Computed values

Within DD-RSH-CAM, Br1 Cl5 Ge1 Rb1 Tl1 [Imm2] is found to have a calculated minimum direct energy gap of 4.312 eV.

Al2 Pt1 Rh1 [Pmmm] was studied in MACE-MPA-0 (machine-learned potential), where its shear modulus (VRH average) equals 63.53 GPa, its polycrystalline Young's modulus (Hill) equals 172.2 GPa, its Poisson's ratio (Voigt–Reuss–Hill average) equals 0.355, its longitudinal sound velocity v_l (polycrystalline) equals 5.227 km s⁻¹, its aggregate shear-wave velocity V_S equals 2.479 km s⁻¹ and its Debye temperature derived from elastic moduli equals 343.4 K.